Formula; Space group; Method; Remark; Heat of formation [eV per atom]
hexagonal Zr4AsN2S; P-6m2; r²SCAN+D3(BJ); -; -1.76
hexagonal K6AsBi; P-6m2; HSE06; -; -0.39
monoclinic Sc6Sb5Se; C2/m; HSE06; doubtful: it includes the strain energy of another functional's geometry; -1.25
CoCuPt2NiAl5; Amm2; LDA; doubtful: it includes the strain energy of another functional's geometry; -0.69
orthorhombic Sc2Co3Cu2Au2; Fmm2; BEEF-vdW; doubtful: it includes the strain energy of another functional's geometry; -0.32
tetragonal Zr5Te4; I4/m; r²SCAN+SOC; doubtful: it includes the strain energy of another functional's geometry; -0.96
NiAuIn4; P4/mmm; BEEF-vdW; doubtful: it includes the strain energy of another functional's geometry; -0.10
ScMn3Ni6Cu6; R3; r²SCAN; -; -0.08
PdPt2Si2; P4/mbm; WC; doubtful: it includes the strain energy of another functional's geometry; -0.54
tetragonal Pb2SeTe; I4_1/amd; r²SCAN; -; -0.57
triclinic Cu3AgPb2Te6; P1; AM05; doubtful: it includes the strain energy of another functional's geometry; 0.08
cubic Sc5CuSe8; F-43m; GGA-PBEsol; -; -1.49
monoclinic Mo3IrPt2; P2/m; r²SCAN+D3(BJ); -; -0.37
trigonal MgV2O4; P3m1; GGA-PBEsol; -; -2.42
filled Re3B-type V3PN; -; r²SCAN; -; -1.06
tetragonal Pd2AgAuSb8; I4/mmm; rMS-RPBEl; -; -0.15